Simulation summary

compound; space group; method; bulk elastic modulus [GPa]; expt.
triclinic AlLa₂LuO₁₀Si₂; P-1; DFT-r2SCAN; 132; -
monoclinic Cl₄SSc₄Se₃; P2/c; r2SCAN+D4; 29; -
orthorhombic GeNi₂Si; Pmn2₁; DFT-r2SCAN; 164; -
rhombohedral AgNdS₂; R-3m; r2SCAN+rVV10; 70; -
tetragonal Cu₄Te₄Zr; I-42m; r2SCAN+rVV10; 60; -
cubic B₆La; Pm-3m; DFT-r2SCAN; 180; bulk modulus 164 GPa (CaB6 type)
trigonal Cu₅Ni₂Sb₄Sn₄; P-3m1; DFT-r2SCAN; 81; -
LiPaO3; R-3m; r2SCAN+rVV10; 158; -
tetragonal Be₈Cu₇Ni₂Pb; P4/nmm; DFT-PBEsol; 113; -
tetragonal AuPd₅Sn₂; P4/mmm; DFT-PBEsol; 175; -
orthorhombic BiLa₂Ni; Pnma; DFT-PBEsol; 55; -
orthorhombic BFe₂Mn; Pnma; DFT-r2SCAN; 197; -
MgBe2N2; P-3m1; r2SCAN+rVV10; 200; -
monoclinic AlSe₄V₂; P2₁/m; r2SCAN+rVV10; 47; -
rhombohedral Ga₄MnNi₂; R-3m; DFT-r2SCAN; 128; -
DyOCl; P4/nmm; DFT-r2SCAN; 82; -
monoclinic AsNaP₅Pd₃; C2/c; DFT-PBEsol; 102; -
monoclinic Co₃GaNi₂; C2/m; DFT-r2SCAN; 200; -
orthorhombic Ga₄NbZr; Cmcm; DFT-r2SCAN; 123; -
trigonal GeSnSr; P3m1; r2SCAN+rVV10; 46; -
orthorhombic B₂GaMn₂; Cmmm; DFT-r2SCAN; 137; -
tetragonal Al₄BaSi₂Zn; P4/mmm; DFT-r2SCAN; 56; -
Cu3ZnAl2; P-3m1; DFT-r2SCAN; 138; -
monoclinic B₃₁Co₃₂Ir; Cm; DFT-r2SCAN; 296; -